First-principles data

rhombohedral Ba6 Ir1 Pt2 (No. 148), Ca replacing Ba, 1-in-24 replacement by r2SCAN+SOC → density of states within about 0.4 eV of the Fermi level 0.632 states/eV per atom
Heusler MnFe2Si by PBEsol → density of states within about 0.4 eV of the Fermi level 0.817 states/eV per atom, spin polarisation near the Fermi level 84.45 %, shear modulus (Hill average) 75.40 GPa, Young's modulus (Hill average) 206.6 GPa, elastic constant C11 284.5 GPa, elastic constant C12 254.7 GPa
Cu4ZnAl3 (Pmma) by r2SCAN-L → density of states within about 0.4 eV of the Fermi level 0.201 states/eV per atom
tetragonal Cu3 Ti1 Zn4 (No. 123), neutral Zn vacancy, 32 atoms/cell by r2SCAN → density of states within about 0.4 eV of the Fermi level 0.503 states/eV per atom